DFT results

r2SCAN+D3(BJ)-ATM run on Cs2Sb (Pnma, No. 62) finished: ΔEf = -0.6 eV atom⁻¹
PET-OMat-S (machine-learned potential) run on Ti3FeCoIr (I4/mmm, No. 139) finished: ΔEf = -0.6 eV atom⁻¹
MS-B86bl run on Ti2PtCuAl2 (P-6m2, No. 187) (remark: doubtful: it includes the strain energy of another functional's geometry) finished: ΔEf = -0.6 eV atom⁻¹
GGA-PBEsol run on Rb2SnBrCl5 (I4mm, No. 107) finished: ΔEf = -1.5 eV atom⁻¹
r2SCAN+SOC run on BaThSb2 (R-3m) (remark: doubtful: it includes the strain energy of another functional's geometry) finished: ΔEf = -1.3 eV atom⁻¹
PET-OMAD-S (machine-learned potential) run on CaLa3Pt2Si2 (Pm) finished: ΔEf = -1.0 eV atom⁻¹
r²SCAN run on Mg2TeO5 (C2/c, No. 15) finished: ΔEf = -2.1 eV atom⁻¹
HSE run on Ta5Nb2Ni6 (R-3m, No. 166) (remark: doubtful: it includes the strain energy of another functional's geometry) finished: ΔEf = -0.2 eV atom⁻¹
r²SCAN run on NbWMn4 (P-3m1) (remark: doubtful: it includes the strain energy of another functional's geometry) finished: ΔEf = 0.2 eV atom⁻¹
GGA-PBEsol run on MgHf2Zr2N5 (Cm) finished: ΔEf = -1.8 eV atom⁻¹
DFT-LDA run on LaNiCuGa (R3m, No. 160) (remark: doubtful: it includes the strain energy of another functional's geometry) finished: ΔEf = -0.4 eV atom⁻¹
GGA-PBEsol run on Ba2Bi (I4/mmm, No. 139) finished: ΔEf = -0.8 eV atom⁻¹